Relaxed structures from a DFT study of B on Si's site next to interstitial Fe in Si (Fd-3m)

They can include metastable forms, forms that only their symmetry keeps from distorting, and reference structures, such as a clean host or a free molecule. Many lattices were held, and may come from another functional. Learned potentials proposed many of the starting structures, and made any amorphous part.

A supercell with the defect (1 B, 1 Fe and 215 Si atoms, charge +1, net moment 4 μB), relaxed in r2SCAN:
217
Lattice="16.3327 0 0 0 0 16.3327 0 -16.3327 0" pbc="T T T"
Si 11.637 -10.058 0.53
Si 14.152 -7.561 0.531
Fe 14.264 -10.081 0.555
Si 0.673 -15.65 0.679
Si 11.567 -15.654 0.682
Si 6.129 -15.645 0.677
Si 3.4 -12.922 0.678
Si 8.865 -12.907 0.676
Si 14.286 -12.941 0.67
Si 0.673 -10.198 0.672
Si 6.128 -10.206 0.678
Si 3.406 -7.487 0.677
Si 8.853 -7.484 0.681
Si 0.656 -4.778 0.677
Si 6.127 -4.766 0.68
Si 11.569 -4.772 0.681
Si 3.396 -2.045 0.679
Si 8.849 -2.045 0.68
Si 14.288 -2.043 0.68
Si 4.762 -14.287 2.04
Si 10.203 -14.289 2.034
Si 15.652 -14.286 2.047
Si 2.025 -11.569 2.043
Si 7.489 -11.566 2.037
Si 12.892 -11.53 2.004
Si 4.766 -8.846 2.038
Si 10.24 -8.843 2.013
Si 12.929 -6.162 2.011
Si 2.051 -6.11 2.025
Si 7.488 -6.124 2.04
Si 4.766 -3.399 2.038
Si 10.209 -3.405 2.041
Si 15.649 -3.403 2.039
Si 2.04 -0.677 2.04
Si 7.487 -0.679 2.038
Si 12.928 -0.682 2.04
Si 15.631 -8.795 2.054
Si 3.403 -15.651 3.401
Si 8.848 -15.653 3.404
Si 14.286 -15.651 3.4
Si 0.68 -12.934 3.408
Si 6.128 -12.929 3.4
Si 11.555 -12.92 3.393
Si 3.402 -10.205 3.395
Si 8.866 -10.205 3.379
Si 14.284 -10.196 3.417
Si 6.129 -7.486 3.4
Si 11.561 -7.479 3.399
Si 0.701 -7.447 3.406
Si 3.408 -4.758 3.405
Si 8.845 -4.762 3.403
Si 14.289 -4.783 3.377
Si 0.678 -2.04 3.4
Si 6.126 -2.04 3.403
Si 11.569 -2.045 3.403
Si 2.044 -14.293 4.767
Si 7.486 -14.291 4.763
Si 12.931 -14.281 4.755
Si 4.763 -11.568 4.759
Si 10.203 -11.561 4.762
Si 15.652 -11.573 4.76
Si 2.037 -8.853 4.759
Si 7.499 -8.847 4.75
Si 12.913 -8.835 4.764
Si 4.767 -6.126 4.762
Si 10.204 -6.12 4.765
Si 15.64 -6.118 4.765
Si 2.04 -3.399 4.762
Si 7.485 -3.402 4.765
Si 12.93 -3.416 4.752
Si 4.764 -0.679 4.762
Si 10.209 -0.682 4.764
Si 15.65 -0.678 4.761
Si 0.677 -15.651 6.126
Si 6.125 -15.652 6.125
Si 11.568 -15.65 6.122
Si 3.402 -12.928 6.124
Si 8.848 -12.932 6.125
Si 14.286 -12.926 6.125
Si 0.673 -10.205 6.124
Si 6.13 -10.205 6.116
Si 11.566 -10.208 6.128
Si 3.404 -7.483 6.124
Si 8.848 -7.487 6.124
Si 14.288 -7.488 6.127
Si 0.683 -4.761 6.126
Si 6.127 -4.765 6.128
Si 11.569 -4.765 6.125
Si 3.404 -2.04 6.125
Si 8.848 -2.044 6.128
Si 14.29 -2.046 6.119
Si 4.764 -14.289 7.484
Si 10.208 -14.292 7.487
Si 15.649 -14.288 7.486
Si 2.039 -11.566 7.484
Si 7.487 -11.566 7.483
Si 12.927 -11.566 7.488
Si 4.768 -8.848 7.489
Si 10.207 -8.845 7.489
Si 15.649 -8.846 7.488
Si 2.041 -6.126 7.486
Si 7.489 -6.127 7.489
Si 12.928 -6.125 7.488
Si 4.763 -3.403 7.486
Si 10.209 -3.406 7.49
Si 15.648 -3.402 7.487
Si 2.04 -0.679 7.485
Si 7.485 -0.681 7.487
Si 12.928 -0.684 7.489
Si 3.404 -15.652 8.846
Si 8.848 -15.657 8.849
Si 0.677 -12.927 8.847
Si 6.127 -12.93 8.845
Si 11.567 -12.929 8.85
Si 8.848 -10.208 8.85
Si 14.287 -10.206 8.849
Si 0.679 -7.485 8.848
Si 3.406 -4.765 8.848
Si 0.682 -2.041 8.847
Si 6.127 -2.044 8.849
Si 14.288 -15.646 8.852
Si 3.395 -10.205 8.851
Si 6.138 -7.49 8.859
Si 11.57 -7.489 8.851
Si 8.852 -4.77 8.854
Si 14.29 -4.766 8.85
Si 11.572 -2.055 8.859
Si 2.04 -14.288 10.205
Si 7.486 -14.292 10.207
Si 12.926 -14.28 10.221
Si 4.766 -11.565 10.204
Si 10.207 -11.569 10.211
Si 15.647 -11.565 10.21
Si 2.03 -8.844 10.219
Si 7.508 -8.848 10.231
Si 12.93 -8.847 10.215
Si 4.769 -6.127 10.208
Si 10.213 -6.132 10.22
Si 15.652 -6.124 10.209
Si 2.043 -3.402 10.207
Si 7.488 -3.406 10.21
Si 12.929 -3.425 10.23
Si 4.764 -0.681 10.208
Si 10.21 -0.686 10.211
Si 15.647 -0.68 10.208
Si 0.683 -15.652 11.567
Si 6.128 -15.656 11.569
Si 11.568 -15.654 11.572
Si 3.409 -12.931 11.563
Si 8.844 -12.93 11.568
Si 14.285 -12.905 11.587
Si 0.655 -10.203 11.584
Si 6.125 -10.207 11.571
Si 11.566 -10.208 11.576
Si 3.403 -7.485 11.569
Si 8.887 -7.497 11.607
Si 14.291 -7.482 11.573
Si 0.68 -4.761 11.566
Si 6.132 -4.77 11.573
Si 11.577 -4.802 11.606
Si 8.853 -2.051 11.574
Si 3.406 -2.043 11.57
Si 14.29 -2.045 11.572
Si 4.766 -14.29 12.93
Si 10.204 -14.292 12.927
Si 15.638 -14.291 12.923
Si 2.05 -11.552 12.915
Si 7.486 -11.567 12.929
Si 4.765 -8.842 12.931
Si 2.046 -6.117 12.923
Si 7.499 -6.131 12.933
Si 4.769 -3.405 12.931
Si 10.215 -3.416 12.936
Si 15.653 -3.403 12.93
Si 2.041 -0.681 12.931
Si 7.489 -0.685 12.931
Si 12.928 -0.683 12.931
Si 12.926 -11.538 12.967
Si 10.268 -8.848 12.991
Si 15.623 -8.84 12.962
Si 12.93 -6.182 12.987
Si 3.404 -15.652 14.288
Si 8.848 -15.653 14.292
Si 14.288 -15.653 14.294
Si 0.701 -12.933 14.252
Si 6.127 -12.928 14.29
Si 11.56 -12.926 14.285
Si 3.404 -10.205 14.293
Si 8.853 -10.21 14.289
Si 0.678 -7.473 14.279
Si 6.132 -7.488 14.291
Si 3.403 -4.763 14.291
Si 8.886 -4.804 14.299
Si 14.292 -4.768 14.287
Si 6.138 -2.055 14.293
Si 0.679 -2.043 14.292
Si 11.571 -2.047 14.294
Si 14.15 -10.059 14.366
Si 11.736 -7.646 14.452
Si 7.498 -14.278 15.65
Si 12.914 -14.289 15.642
Si 15.631 -11.578 15.6
Si 10.239 -11.54 15.648
Si 2.029 -8.833 15.64
Si 15.624 -6.156 15.646
Si 4.767 -6.125 15.647
Si 2.036 -14.286 15.658
Si 4.764 -11.565 15.651
B 12.923 -8.868 15.673
Si 7.493 -8.848 15.652
Si 10.268 -6.185 15.653
Si 2.031 -3.412 15.651
Si 7.509 -3.426 15.651
Si 12.932 -3.41 15.653
Si 4.769 -0.684 15.652
Si 10.209 -0.683 15.65
Si 15.649 -0.681 15.652

A supercell with the defect (1 B, 1 Fe and 63 Si atoms, charge +1, net moment 4 μB), relaxed in r2SCAN:
65
Lattice="10.8884 0 0 0 0 10.8885 0 -10.8885 0" pbc="T T T"
Si 0.74 -10.058 0.531
Fe 3.379 -10.077 0.549
Si 3.272 -7.553 0.544
Si 6.112 -10.193 0.667
Si 8.848 -7.482 0.678
Si 0.675 -4.769 0.683
Si 6.099 -4.766 0.677
Si 3.392 -2.051 0.668
Si 8.855 -2.018 0.675
Si 10.233 -8.838 2.012
Si 2.036 -6.156 2.019
Si 7.496 -6.101 2.023
Si 4.757 -3.394 2.046
Si 10.202 -3.396 2.036
Si 7.465 -0.677 2.038
Si 1.999 -0.639 2.001
Si 4.746 -8.79 2.068
Si 3.389 -10.195 3.415
Si 8.856 -10.203 3.378
Si 0.668 -7.481 3.403
Si 6.164 -7.442 3.418
Si 3.397 -4.776 3.388
Si 8.85 -4.758 3.409
Si 0.672 -2.046 3.407
Si 6.118 -2.043 3.405
Si 7.502 -8.854 4.775
Si 2.024 -8.835 4.768
Si 4.754 -6.118 4.766
Si 10.206 -6.123 4.77
Si 2.04 -3.416 4.777
Si 7.484 -3.399 4.761
Si 4.756 -0.684 4.757
Si 10.202 -0.674 4.758
Si 0.673 -10.211 6.13
Si 6.099 -10.203 6.129
Si 3.397 -7.483 6.129
Si 6.133 -4.763 6.124
Si 3.395 -2.027 6.138
Si 8.849 -2.048 6.119
Si 8.881 -7.491 6.156
Si 0.681 -4.795 6.156
Si 4.739 -8.84 7.51
Si 10.265 -8.845 7.543
Si 2.033 -6.175 7.537
Si 7.496 -6.124 7.483
Si 4.754 -3.406 7.479
Si 10.207 -3.408 7.485
Si 2.034 -0.657 7.517
Si 7.495 -0.661 7.463
Si 8.847 -10.206 8.844
Si 6.12 -7.474 8.836
Si 3.398 -4.768 8.847
Si 8.881 -4.797 8.849
Si 6.163 -2.057 8.803
Si 0.668 -2.041 8.844
Si 3.271 -10.071 8.912
Si 0.846 -7.646 9.007
B 2.042 -8.87 10.231
Si 7.478 -8.831 10.193
Si 10.265 -6.181 10.205
Si 4.74 -6.149 10.204
Si 2.026 -3.405 10.197
Si 7.503 -3.415 10.213
Si 4.748 -0.704 10.151
Si 10.232 -0.651 10.2

A supercell with the defect (1 B, 1 Fe and 63 Si atoms, charge +1, net moment 4 μB), relaxed in HSE06:
65
Lattice="10.8884 0 0 0 0 10.8885 0 -10.8885 0" pbc="T T T"
Si 0.729 -10.06 0.534
Si 3.271 -7.537 0.543
Fe 3.38 -10.081 0.551
Si 6.115 -10.195 0.668
Si 8.846 -7.481 0.678
Si 0.671 -4.767 0.683
Si 6.1 -4.765 0.678
Si 3.389 -2.053 0.671
Si 8.854 -2.019 0.676
Si 10.229 -8.835 2.014
Si 2.033 -6.148 2.019
Si 7.496 -6.101 2.023
Si 4.759 -3.394 2.046
Si 10.198 -3.399 2.035
Si 1.979 -0.657 2.02
Si 7.468 -0.678 2.04
Si 4.761 -8.773 2.079
Si 3.387 -10.197 3.416
Si 8.854 -10.204 3.379
Si 0.668 -7.48 3.402
Si 6.171 -7.438 3.43
Si 3.397 -4.776 3.388
Si 8.846 -4.759 3.411
Si 0.658 -2.06 3.421
Si 6.118 -2.043 3.405
Si 7.509 -8.853 4.781
Si 2.024 -8.832 4.767
Si 4.756 -6.115 4.768
Si 10.207 -6.122 4.77
Si 2.043 -3.419 4.781
Si 7.483 -3.399 4.761
Si 4.758 -0.683 4.757
Si 10.199 -0.673 4.76
Si 0.671 -10.21 6.129
Si 6.1 -10.204 6.129
Si 3.396 -7.482 6.128
Si 6.13 -4.764 6.124
Si 3.396 -2.027 6.137
Si 8.848 -2.049 6.12
Si 8.883 -7.491 6.159
Si 0.68 -4.797 6.158
Si 4.743 -8.835 7.505
Si 10.266 -8.843 7.543
Si 2.033 -6.176 7.537
Si 7.498 -6.122 7.481
Si 4.756 -3.407 7.475
Si 10.208 -3.408 7.484
Si 2.031 -0.658 7.509
Si 7.497 -0.661 7.461
Si 8.845 -10.205 8.843
Si 6.12 -7.473 8.836
Si 3.396 -4.766 8.845
Si 8.882 -4.799 8.85
Si 6.171 -2.07 8.796
Si 0.668 -2.04 8.842
Si 3.271 -10.071 8.898
Si 0.84 -7.646 9.006
Si 4.763 -0.717 10.133
B 2.045 -8.865 10.226
Si 7.48 -8.829 10.191
Si 10.267 -6.181 10.203
Si 4.744 -6.141 10.198
Si 2.024 -3.404 10.196
Si 7.509 -3.42 10.212
Si 10.229 -0.652 10.196

A supercell with the defect (1 B, 1 Fe and 63 Si atoms, charge +1, net moment 4 μB), relaxed in PBEsol:
65
Lattice="10.8884 0 0 0 0 10.8885 0 -10.8885 0" pbc="T T T"
Si 0.763 -10.044 0.515
Si 3.257 -7.581 0.537
Fe 3.363 -10.099 0.569
Si 6.093 -10.19 0.665
Si 8.851 -7.485 0.677
Si 0.677 -4.77 0.684
Si 6.094 -4.766 0.675
Si 3.396 -2.035 0.658
Si 8.856 -2.014 0.674
Si 10.242 -8.843 2.008
Si 2.04 -6.165 2.014
Si 7.496 -6.099 2.02
Si 4.754 -3.386 2.042
Si 10.202 -3.394 2.036
Si 7.456 -0.671 2.033
Si 2.002 -0.629 1.992
Si 4.736 -8.784 2.053
Si 3.394 -10.187 3.401
Si 8.857 -10.201 3.374
Si 0.668 -7.481 3.404
Si 6.16 -7.444 3.408
Si 3.398 -4.776 3.382
Si 8.851 -4.757 3.409
Si 0.68 -2.04 3.4
Si 6.12 -2.042 3.405
Si 7.5 -8.854 4.774
Si 2.024 -8.836 4.766
Si 4.751 -6.119 4.764
Si 10.204 -6.123 4.772
Si 2.042 -3.415 4.776
Si 7.482 -3.399 4.761
Si 4.754 -0.68 4.751
Si 10.203 -0.673 4.755
Si 0.676 -10.211 6.132
Si 6.095 -10.2 6.129
Si 3.4 -7.487 6.132
Si 6.133 -4.763 6.124
Si 3.396 -2.022 6.138
Si 8.852 -2.048 6.116
Si 8.884 -7.492 6.16
Si 0.683 -4.796 6.156
Si 4.731 -8.849 7.522
Si 2.028 -6.181 7.542
Si 7.493 -6.126 7.485
Si 4.751 -3.403 7.482
Si 10.205 -3.409 7.483
Si 2.038 -0.652 7.527
Si 7.496 -0.66 7.461
Si 10.27 -8.844 7.55
Si 8.849 -10.206 8.847
Si 6.118 -7.476 8.838
Si 3.4 -4.773 8.85
Si 8.885 -4.8 8.85
Si 0.669 -2.044 8.842
Si 6.161 -2.049 8.805
Si 3.258 -10.063 8.94
Si 0.863 -7.661 9.021
Si 4.74 -0.687 10.144
B 2.058 -8.876 10.237
Si 7.474 -8.835 10.197
Si 4.732 -6.161 10.213
Si 10.272 -6.188 10.203
Si 2.027 -3.403 10.199
Si 7.501 -3.415 10.213
Si 10.241 -0.648 10.205

A supercell with the defect (1 B, 1 Fe and 63 Si atoms, charge +1, net moment 4 μB), relaxed in RPBE:
65
Lattice="10.8884 0 0 0 0 10.8885 0 -10.8885 0" pbc="T T T"
Si 0.751 -10.049 0.522
Si 3.263 -7.565 0.538
Fe 3.372 -10.096 0.567
Si 6.104 -10.191 0.665
Si 8.85 -7.484 0.677
Si 0.676 -4.769 0.683
Si 6.097 -4.765 0.676
Si 3.395 -2.042 0.662
Si 8.856 -2.016 0.674
Si 10.237 -8.842 2.01
Si 2.039 -6.16 2.017
Si 7.496 -6.1 2.021
Si 4.755 -3.389 2.043
Si 10.202 -3.396 2.036
Si 7.46 -0.674 2.035
Si 1.994 -0.638 2.001
Si 4.745 -8.78 2.062
Si 3.393 -10.19 3.407
Si 8.856 -10.202 3.376
Si 0.669 -7.481 3.403
Si 6.165 -7.442 3.416
Si 3.398 -4.775 3.384
Si 8.85 -4.757 3.409
Si 0.674 -2.046 3.406
Si 6.119 -2.042 3.405
Si 7.502 -8.855 4.776
Si 2.024 -8.836 4.767
Si 4.751 -6.118 4.766
Si 10.205 -6.124 4.771
Si 2.041 -3.416 4.777
Si 7.483 -3.399 4.761
Si 4.755 -0.682 4.754
Si 10.202 -0.674 4.757
Si 0.675 -10.211 6.131
Si 6.096 -10.201 6.129
Si 3.398 -7.485 6.131
Si 6.133 -4.764 6.124
Si 3.395 -2.024 6.138
Si 8.851 -2.048 6.118
Si 8.883 -7.492 6.159
Si 0.683 -4.796 6.156
Si 4.735 -8.845 7.517
Si 10.268 -8.844 7.547
Si 2.029 -6.178 7.54
Si 7.494 -6.126 7.485
Si 4.751 -3.405 7.48
Si 10.206 -3.409 7.484
Si 2.036 -0.655 7.521
Si 7.496 -0.66 7.461
Si 8.849 -10.206 8.845
Si 6.118 -7.475 8.838
Si 3.399 -4.77 8.849
Si 8.883 -4.799 8.849
Si 6.165 -2.055 8.802
Si 0.669 -2.042 8.843
Si 3.262 -10.066 8.925
Si 0.854 -7.652 9.013
Si 4.747 -0.698 10.14
B 2.047 -8.869 10.231
Si 7.476 -8.833 10.195
Si 4.736 -6.154 10.209
Si 10.268 -6.184 10.203
Si 2.026 -3.403 10.199
Si 7.502 -3.416 10.214
Si 10.237 -0.649 10.203
